DFT results

Compound	Space group	System	Theory	Result
ZrTaSiGe	Pmmm, orthorhombic	12 GPa	rev-vdW-DF2	density of states within about 0.2 eV of the Fermi energy 0.437 states/eV per atom
KCo2Zn9	P6/mmm, hexagonal	6 GPa	DFT (PBEsol)	mean atomic volume 14.0 Å³ per atom
Pb3Zr2TiO9	Amm2, orthorhombic	-	MACE-MPA-0 (machine-learned potential)	mean atomic volume 14.5 Å³ per atom
Cd4SSe2Te	P3m1, trigonal	P3m1 atomic arrangement with 20% mixed pairs	PET-MAD-S 1.6 (machine-learned potential)	mean atomic volume 29.4 Å³ per atom